Q: What does r²SCAN give for an O atom (bonded to 3 In and 1 Ga; 3.60 Å from the defect) at interstitial H (charge -1; as a hydroxyl; nearest metals Zn at 2.4 Å, In at 2.7 Å, In at 3.1 Å, Ga at 3.1 Å and Ga at 3.2 Å) in a-InGaZnO (In:Ga:Zn = 4:1:1) (remark: such values missed their lab check; a learned potential made the glass; it may ionize in a larger cell; metals trap two of the electrons, and in HSE06 such forms are almost never as stable as charge +1; includes a lasting rearrangement of the glass)?
A: The nuclear quadrupole coupling constant C_Q of ¹⁷O is -2.67 MHz and the quadrupolar asymmetry parameter ηQ is 0.53.